compound, system, functional, remark, result
the reaction HCO* → CH* + O* on Mo/Si-terminated tetragonal MoSi2(110), -, r²SCAN+rVV10//rev-vdW-DF2, not checked against measurements, ΔrE for separately adsorbed species -1.55 eV
elementary step TaCl2(ads) + H(ads) → TaCl(ads) + HCl(ads) on the Si-terminated (10-12) surface of TaSi2, -, harmonic transition-state theory on RPBE//rev-vdW-DF2, -, "log10 of the forward rate coefficient in s⁻¹ per surface site at 200 °C, for unit coverages of the reactants -0.3; log10 of the forward rate coefficient in s⁻¹ per surface site at 300 °C, for unit coverages of the reactants 2.1; log10 of the forward rate coefficient in s⁻¹ per surface site at 400 °C, for unit coverages of the reactants 3.9; log10 kb (s⁻¹ per site, unit coverages) at 300 °C 9.0"
first transition state in the aqueous cleavage of the Si-Si bond of Si(GeH3)2(OH)-SiH3 (a cluster model of SiGe) by HF2⁻, "3 further explicit waters, etchant at 1 mol/L, associative path; at this point: Si-F forms and 2 H transfers", B3LYP-D4/C-PCM, -, interatomic distance r(Si-Si) for the bond to the departing group 2.350 Å; imag. freq. (abs. value) 112 1/cm; silicon–fluorine separation along the forming bond 2.123 Å; angle between the forming bond and the leaving-group bond 78 °
"methylated amorphous SiO2 (a model of SiOCH), with 2.8 Si-CH3 and 1.4 OH per nm²", "reaction O-H* + SnCl4 → O-SnCl3* + HCl, 1.45 nm² cell", rev-vdW-DF2//r²SCAN+rVV10, not checked against measurements; one patch of a glass that a learned potential made; the slab may have a lower form, reaction energy from the separated reactants to the adsorbed products 0.02 eV; energy of the separated products relative to the separated reactants 0.31 eV; by-product desorption energy 0.29 eV